At the PBE level, Ti2NbAl5 [Pmm2] (-3% biaxial strain in the (100) plane) shows an a of 4.016 Å, a unit-cell parameter b of 3.918 Å, a lattice parameter c of 7.942 Å, a ρ of 4.300 g cm⁻³, an average nearest-neighbor distance of 2.731 Å and a shortest center-to-vertex distance in the Al coordination polyhedron of 2.694 Å.

At the PBE level, GeSiO4 [P1] (ordered P1 structure with 50% unlike-atom pairs) (remark: doubtful: the cells may differ in a second way, such as a distortion that only some of them made, so their differences needn't come from the stated change) shows a V/N of 16 Å3/atom.

At the SevenNet-0 (machine-learned potential) level, SrH4As2O8 [P-1] shows a lowest Γ-point phonon frequency excluding acoustic modes (imaginary reported as negative) of -456.5 cm-1.

According to revPBE, HfGeO4 [P-4m2] (remark: doubtful) has an orientationally averaged effective hole mass (harmonic average) of 1.722 m₀.

At the PBEsol level, Li2Cd2NAs [R3m] (under 15 GPa pressure) shows an a of 3.907 Å, a lattice parameter c of 18.89 Å, a ρ of 6.534 g cm⁻³, an average nearest-neighbor distance of 2.227 Å, a shortest center-to-vertex distance in the N coordination polyhedron of 2.011 Å and a maximum first-shell N–neighbour separation r_max of 2.359 Å.

According to PBE, Hf5CN4 [I4/m] has a DOS within ~0.2 eV of EF of 0.267 states/eV per atom.

At the MACE-MPA-0 (machine-learned potential) level, SrSnRhO4 [I4mm] shows a V/N of 14 Å3/atom.

At the PBEsol level, Ga3AlO6 [Cm] (+2% [010] uniaxial strain) shows an E_strained − E_unstrained of 3.310 meV per atom and a stress along the uniaxial loading direction (positive for tension) of 5.271 GPa.